First-principles data

Calculations on Nb replacing Si (Nb$_{\mathrm{Si}}$) in 3C-silicon carbide (F$\bar{4}$3m) (charge state +1) with HSE06 (remark: from a small supercell, whose images affect the defect strongly) yield an on-site IFC of Nb (isotropic) of 30.7 eV/Å².
With r2SCAN, we obtain for Nb replacing Ge (Nb$_{\mathrm{Ge}}$) in zinc-blende GeSi (modeled as ordered, net defect charge -1 e, N↑ − N↓ = 2) an on-site IFC of Nb (isotropic) of 14.0 eV/Å².